In4CuRhSc2 (Amm2, #38) was studied in DFT (r2SCAN), where its reflectance (450 nm) equals 49 %, its reflectance (550 nm) equals 47 %, its reflectance (633 nm) equals 52 % and its reflectance (650 nm) equals 53 %.